Simulation summary

Within optPBE-vdW, Fe6MoCr2Si3 [Immm] (remark: doubtful: it includes the strain energy of another functional's geometry) is found to have an excess enthalpy over a mechanical mixture of Fm-3m CrFe2Si and Fm-3m MoFe2Si of 2.863 meV/atom.
Fe6Mo2CrSi3 [Immm] was studied in DFT (PBEsol) (remark: doubtful: the cell and its end members may not have kept one structure), where its excess enthalpy over a mechanical mixture of Fm-3m CrFe2Si and Fm-3m MoFe2Si equals 2.270 meV/atom.